Calculated properties

| crystal | case | functional | remark | result |
|---|---|---|---|---|
| Mg in place of one Ti atom 4.5 Å below the Si-terminated C49-TiSi2(021) surface | axes a < c < b | rev-vdW-DF2 | this method missed its lab check on pure metals; the real surface would probably be partly covered by its own adatoms | Mg_Ti defect formation energy with chemical potentials from solid Mg and solid Ti 2.84 eV |
| Ge on Ta's site in amorphous Ta39Al14N47 | mean over sites | r2SCAN | not checked against measurements; a learned potential made the glass | substitution energy with bulk Ge and bulk Ta as reference states 2.51 eV |
| substitutional Sn at the Ru site 2.1 Å below the Al/Ru-terminated RuAl(110) surface | - | BEEF-vdW on rescaled rev-vdW-DF2 geometries | the same calculation in rev-vdW-DF2 missed its lab check on pure metals | E$_{f}$(Sn_Ru) with μ_Sn from solid α-Sn and μ_Ru from solid Ru 1.01 eV; E$_{segr}$ from a like site at 4.2 Å depth to this site (negative if exothermic) -0.47 eV |
| Ta in place of one Mo atom 5.2 Å below the Mo(111) surface | - | RPBE on rescaled rev-vdW-DF2 geometries | the same calculation in rev-vdW-DF2 missed its lab check on pure metals | Ta_Mo defect formation energy with chemical potentials from solid Ta and solid Mo -0.36 eV |
| Ag substituting for Ni in amorphous Ni$_{50}$Ta$_{50}$ | averaged over the different sites | RPBE on r2SCAN geometries | not checked against measurements; a learned potential made the glass; only 2 sites gave a value | substitution energy with bulk Ag and bulk Ni as reference states 1.76 eV |
| single Sc_Si defect 1.4 Å beneath the Si-terminated NiSi$_{2}$(111) surface | - | r2SCAN+rVV10 on rescaled rev-vdW-DF2 geometries | the same calculation in rev-vdW-DF2 missed its lab check on pure metals | Sc_Si defect formation energy with chemical potentials from solid Sc and solid Si 0.32 eV; E$_{segr}$ from a like site at 4.6 Å depth to this site (negative if exothermic) 0.74 eV |
| P substituting for Mo in amorphous Mo$_{2}$C | averaged over the different sites | PBEsol on r2SCAN geometries | not checked against measurements; a learned potential made the glass | substitution energy with bulk P and bulk Mo as reference states -0.49 eV |
| Sc in place of one Ir atom 1.8 Å below the Ir(100) surface | - | rev-vdW-DF2 | this method missed its lab check on pure metals; the real surface reconstructs, unlike this one | Sc_Ir defect formation energy with chemical potentials from solid Sc and solid Ir -2.28 eV; E$_{segr}$ from a like site at 3.8 Å depth to this site (negative if exothermic) -0.32 eV |
| Sc_Si in δ-Ni$_{2}$Si(100) (Ni termination, depth 3.5 Å) | unit cell with b < a < c | r2SCAN+rVV10 on rescaled rev-vdW-DF2 geometries | the same calculation in rev-vdW-DF2 missed its lab check on pure metals; the clean slab may be magnetic | Sc_Si defect formation energy with chemical potentials from solid Sc and solid Si 1.07 eV |
| Zr substituting for Ti in amorphous Ti$_{35}$Al$_{15}$N$_{50}$ | averaged over the different sites | RPBE on r2SCAN geometries | not checked against measurements; a learned potential made the glass | substitution energy with bulk Zr and bulk Ti as reference states -0.02 eV |
| silver incorporated substitutionally at one lattice site 5.2 Å into ferromagnetic nickel from its (100) surface | - | rev-vdW-DF2 | this method missed its lab check on pure metals | energy to replace one nickel atom with silver, using solid silver and ferromagnetic solid nickel as reservoirs 1.10 eV |
| Nb in place of one Cu atom 1.2 Å below the Cu(110) surface | - | RPBE on rescaled rev-vdW-DF2 geometries | the same calculation in rev-vdW-DF2 missed its lab check on pure metals | Nb_Cu defect formation energy with chemical potentials from solid Nb and solid Cu 1.11 eV; E$_{segr}$ from a like site at 3.7 Å depth to this site (negative if exothermic) -0.04 eV |
| Nb-substituted tetragonal MoSi$_{2}$(110) (one Mo site, 4.6 Å below the Mo/Si-terminated surface) | - | BEEF-vdW on rescaled rev-vdW-DF2 geometries | the same calculation in rev-vdW-DF2 missed its lab check on pure metals | Nb_Mo defect formation energy with chemical potentials from solid Nb and solid Mo 0.22 eV |
| K substituting for Zr in amorphous Zr$_{41}$Si$_{11}$N$_{48}$ | averaged over the different sites | PBEsol on r2SCAN geometries | not checked against measurements; a learned potential made the glass | substitution energy with bulk K and bulk Zr as reference states 4.21 eV |
| Be substituting for Ti in amorphous TiSi | averaged over the different sites | PBEsol on r2SCAN geometries | not checked against measurements; a learned potential made the glass | substitution energy with bulk Be and bulk Ti as reference states 1.75 eV |
| one Al_N substitutional defect at 2.1 Å depth under the TiN(100) surface | - | r2SCAN+rVV10 on rescaled rev-vdW-DF2 geometries | the same calculation in rev-vdW-DF2 missed its lab check on pure metals; metastable, as a structure with a displaced host atom lies over 1 eV lower | E$_{f}$(Al_N) with μ_Al from bulk Al and μ_N = E(NH$_{3}$, g) − 3/2 E(H$_{2}$) 8.07 eV |